Computed values

At the LDA on r2SCAN+rVV10 geometries level, an isolated slab with 6 metal-atom layers built from bulk P21/c ZrO2 in the (-111) orientation (clean surfaces, 2 Lu substituting for Zr and 1 O vacancy per 44 Å² cell, dopants in the subsurface (second) cation layer) (remark: not checked against measurements; includes a move of the O vacancy to the surface) shows a solution energy (taking up bixbyite Lu2O3 and giving off monoclinic ZrO2) of 0.073 eV per Lu and a change on doping in the vacuum-level step (face near the dopants minus far face) of -0.65 eV. At the r2SCAN on r2SCAN+rVV10 geometries level, a suspended 6-cation-layer-thick TiO2 membrane cut parallel to the (101) plane of anatase (I41/amd) (bare 2×1 supercell of 39 Å² with 2 Lu substituting for Ti and 1 O vacancy, dopants in cation layer 2 from the surface) (remark: not checked against measurements) shows a solution energy (taking up bixbyite Lu2O3 and giving off rutile TiO2) of 1.017 eV per Lu and a change on doping in the vacuum-level step (face near the dopants minus far face) of -0.34 eV.